Computed values

Hg$_{2}$Sb$_{3}$I (C2/c) by r2SCAN+rVV10 → energy of formation -0.12 eV/atom
Sr2Hg (I4/mmm) by DFT-r2SCAN → energy of formation -0.41 eV/atom
W$_{2}$ScCsO$_{8}$ (P$\bar{3}$m1) by DFT-r2SCAN → energy of formation -2.71 eV/atom
tetragonal scheelite erbium niobate by DFT-r2SCAN → energy of formation -3.49 eV/atom